## Ba3P2Se8 [No. 14], Mn_{Ba} defect, site 4e at 0.42 0.52 0.33, in the growth that favours it most
r2SCAN+rVV10 with HSE06 band edges results
formation energy with Fermi level at valence band top (charge +3): 1.85 eV
formation energy with Fermi level at valence band top (charge +2): 1.80 eV
formation energy with Fermi level at valence band top (charge +1): 1.78 eV
formation energy with Fermi level at valence band top (charge 0): 1.89 eV
formation energy with Fermi level at valence band top (charge -1): 3.91 eV

## K2NiF4-type HfSr2O4, N_{O} defect, site 4c at 0 0.5 0, in the growth that favours it most
r2SCAN with HSE06 band edges results
remark: further charges may be stable; The perfect crystal gains by a distortion that a defect or a carrier set off in another calculation, so it is probably unstable at 0 K, and these numbers are for the undistorted form
formation energy with Fermi level at valence band top (charge 0): 1.64 eV

## ZnAu2F8 [P21/c], Cl on F's site, site 4e at 0.44 0.7 0.28, in the growth that favours it most
r2SCAN with HSE06 band edges results
formation energy with Fermi level at valence band top (charge +1): 0.02 eV

## AlN [Fm-3m], Ni on Al's site, in the growth that favours it most
r2SCAN with HSE06 band edges results
formation energy with Fermi level at valence band top (charge +1): 0.92 eV

## La3ONS2 [No. 12], P_{S} defect, site 4i at 0.37 0 0.52, in the growth that favours it most
r2SCAN with HSE06 band edges results
formation energy with Fermi level at valence band top (charge +2): -0.37 eV
formation energy with Fermi level at valence band top (charge 0): 1.51 eV

## Sn7TiO16 [No. 71], Mn_{Sn} defect, site 2c at 0.5 0.5 0, in the growth that favours it most
r2SCAN with HSE06 band edges results
formation energy with Fermi level at valence band top (charge +1): 0.66 eV
formation energy with Fermi level at valence band top (charge 0): 0.54 eV

## MnAgO4 [No. 14], v_{O} defect, site 4e at 0.2 0.65 0.09, in equilibrium with the phases into which the crystal would decompose
r2SCAN with HSE06 band edges results
formation energy with Fermi level at valence band top (charge 0): 1.57 eV

## Sc6TeO12 [No. 148], C_{O} defect, site 18f at 0.03 0.19 0.88, in the growth that favours it most
r2SCAN with HSE06 band edges results
formation energy with Fermi level at valence band top (charge +3): -1.62 eV

## V3LaO9 [No. 11], Si_{V} defect, site 2e at 0.74 0.25 0.35, in the growth that favours it most
r2SCAN with HSE06 band edges results
formation energy with Fermi level at valence band top (charge +2): 1.56 eV
formation energy with Fermi level at valence band top (charge 0): 2.56 eV
formation energy with Fermi level at valence band top (charge -1): 3.96 eV

## C16H17N3O4 [No. 2], F_{O} defect, site 2i at 0.47 0.39 0.68, in equilibrium with the phases into which the crystal would decompose
r2SCAN+rVV10 with HSE06 band edges results
remark: further charges may be stable
formation energy with Fermi level at valence band top (charge +1): -0.23 eV

## NbAlSr4O8 [No. 14], Ni_{Nb} defect, in the growth that favours it most
r2SCAN with HSE06 band edges results
formation energy with Fermi level at valence band top (charge +1): 0.32 eV
formation energy with Fermi level at valence band top (charge 0): 1.29 eV
formation energy with Fermi level at valence band top (charge -1): 2.32 eV
formation energy with Fermi level at valence band top (charge -2): 4.94 eV
formation energy with Fermi level at valence band top (charge -3): 7.81 eV

## NdSF [P4/nmm], interstitial Nd, in the growth that favours it most
r2SCAN with HSE06 band edges results
remark: further charges may be stable
formation energy with Fermi level at valence band top (charge +3): -0.09 eV

## diamond cubic Si [No. 227], Au_{Si} defect, in the growth that favours it most
r2SCAN with HSE06 band edges results
formation energy with Fermi level at valence band top (charge -3): 5.32 eV

## β-Y2Si2O7 [No. 12], O_{i} defect, in the growth that favours it most
r2SCAN with HSE06 band edges results
remark: further charges may be stable
formation energy with Fermi level at valence band top (charge +2): -0.51 eV
formation energy with Fermi level at valence band top (charge +1): 1.40 eV
formation energy with Fermi level at valence band top (charge 0): 2.60 eV
formation energy with Fermi level at valence band top (charge -1): 5.37 eV
formation energy with Fermi level at valence band top (charge -2): 7.95 eV

## ZrNBr [R-3m], V on Zr's site, in the growth that favours it most
r2SCAN+rVV10 with HSE06 band edges results
formation energy with Fermi level at valence band top (charge +1): -0.08 eV

## orthorhombic Bi2SiO5 [No. 36], O_{i} defect, in the growth that favours it most
r2SCAN with HSE06 band edges results
remark: further charges may be stable
formation energy with Fermi level at valence band top (charge +3): 0.72 eV

## ordered MgTe0.25Se0.75 [No. 160], Mn_{Mg} defect, site 3a at 0 0 0, in the growth that favours it most
r2SCAN+rVV10 with HSE06 band edges results
formation energy with Fermi level at valence band top (charge +2): 0.69 eV
formation energy with Fermi level at valence band top (charge +1): -0.08 eV
formation energy with Fermi level at valence band top (charge 0): 0.06 eV

## pucherite (VBiO4), Bi_{i} defect, in the growth that favours it most
r2SCAN with HSE06 band edges results
formation energy with Fermi level at valence band top (charge +1): 0.50 eV

## Rb4ThMo4O16 [C2/c], interstitial O, in the growth that favours it most
r2SCAN with HSE06 band edges results
formation energy with Fermi level at valence band top (charge +2): 0.34 eV
formation energy with Fermi level at valence band top (charge +1): 0.48 eV

## Ba3Bi2P4O16 [No. 15], Ba_{Bi} defect, in the growth that favours it most
r2SCAN with HSE06 band edges results
remark: further charges may be stable
formation energy with Fermi level at valence band top (charge 0): 1.34 eV
formation energy with Fermi level at valence band top (charge -1): 2.83 eV

## NbLaCa2O6 [No. 7], Cr_{Nb} defect, in the growth that favours it most
r2SCAN with HSE06 band edges results
formation energy with Fermi level at valence band top (charge +1): -0.24 eV
formation energy with Fermi level at valence band top (charge 0): 1.23 eV
formation energy with Fermi level at valence band top (charge -1): 3.23 eV
formation energy with Fermi level at valence band top (charge -2): 6.05 eV

## Hf2(CN2)N2 [P-3m1], Ni on Hf's site, in equilibrium with the phases into which the crystal would decompose
r2SCAN with HSE06 band edges results
formation energy with Fermi level at valence band top (charge +2): 3.00 eV
formation energy with Fermi level at valence band top (charge +1): 3.25 eV
formation energy with Fermi level at valence band top (charge 0): 3.67 eV
formation energy with Fermi level at valence band top (charge -1): 4.74 eV
formation energy with Fermi level at valence band top (charge -2): 6.28 eV
formation energy with Fermi level at valence band top (charge -3): 9.28 eV

## alpha-Si3N4, Si_{i} defect, in the growth that favours it most
r2SCAN with HSE06 band edges results
formation energy with Fermi level at valence band top (charge +4): -0.58 eV
formation energy with Fermi level at valence band top (charge +2): -0.27 eV

## GaScMgO4 [No. 74], Mg_{Sc} defect, in the growth that favours it most
r2SCAN with HSE06 band edges results
remark: further charges may be stable
formation energy with Fermi level at valence band top (charge 0): 1.20 eV

## Hf3O3N2 [No. 8], Cl_{O} defect, site 2a at 0.91 0 0.82, in the growth that favours it most
r2SCAN with HSE06 band edges results
formation energy with Fermi level at valence band top (charge +1): -0.94 eV
formation energy with Fermi level at valence band top (charge 0): 2.33 eV
formation energy with Fermi level at valence band top (charge -1): 5.89 eV

## elpasolite ScNaCs2F6 [No. 225], O_{F} defect, in the growth that favours it most
r2SCAN with HSE06 band edges results
formation energy with Fermi level at valence band top (charge +1): -0.17 eV

## Ga2BaSi2O8 [No. 15], v_{O} defect, site 8f at 0.25 0.12 0.0, in the growth that favours it most
r2SCAN with HSE06 band edges results
remark: further charges may be stable
formation energy with Fermi level at valence band top (charge +2): -4.53 eV

## Ti2Sr5N6 [No. 15], v_{Sr} defect, site 8f at 0.04 0.24 0.0, in the growth that favours it most
r2SCAN with HSE06 band edges results
formation energy with Fermi level at valence band top (charge +1): 2.99 eV
formation energy with Fermi level at valence band top (charge -2): 5.90 eV

## Sr2BaO3 [No. 71], K_{Ba} defect, in the growth that favours it most
r2SCAN with HSE06 band edges results
formation energy with Fermi level at valence band top (charge 0): 0.55 eV
formation energy with Fermi level at valence band top (charge -1): 1.21 eV

## Sn2CaF6 [No. 2], O_{F} defect, site 2i at 0.41 0.94 0.11, in the growth that favours it most
r2SCAN+rVV10 with HSE06 band edges results
formation energy with Fermi level at valence band top (charge +2): -0.47 eV

## TiAs2O7 [No. 15], Al_{Ti} defect, in the growth that favours it most
r2SCAN with HSE06 band edges results
remark: further charges may be stable
formation energy with Fermi level at valence band top (charge 0): 1.89 eV

## Ruddlesden-Popper Ba2ZrO4 [I4/mmm], Cl on O's site, site 4e at 0 0 0.16, in the growth that favours it most
r2SCAN with HSE06 band edges results
remark: further charges may be stable
formation energy with Fermi level at valence band top (charge 0): 2.04 eV